Simulation summary

monoclinic NbZn (space group P2$_{1}$/m, No. 11), lattice fixed to that of MoZn by r2SCAN-L (remark: doubtful) -> mean Fermi speed 3.553 10⁵ m/s
rhombohedral Ti$_{2}$SnN (space group R$\bar{3}$m, No. 166) by MS-PBEl -> calculated electronic band gap 0.00 eV
tetragonal NaBaTeF (space group P4/nmm, No. 129) by GGA-PBEsol -> bulk elastic modulus 35 GPa
orthorhombic MgCd$_{2}$Se$_{2}$Te (space group Imm2, No. 44) by vdW-DF-C09 (remark: doubtful: it includes the strain energy of another functional's geometry) -> formation energy from the elements -0.66 eV atom⁻¹
rhombohedral GaAlSb$_{2}$ (space group R3m, No. 160) by HSE12s -> V/N 29.1 Å³ per atom
triclinic CsC$_{4}$N$_{3}$ (space group P$\bar{1}$, No. 2) by r2SCAN meta-GGA -> formation energy from the elements 0.03 eV atom⁻¹
cubic VWNbRu (space group F$\bar{4}$3m, No. 216) by HSE06 hybrid DFT (remark: doubtful: it includes the strain energy of another functional's geometry) -> formation energy from the elements -0.14 eV atom⁻¹
tetragonal CaCoSn (space group P4/nmm, No. 129) by r2SCAN meta-GGA -> softest optical mode frequency at q = 0 (negative if unstable) 78.37 cm⁻¹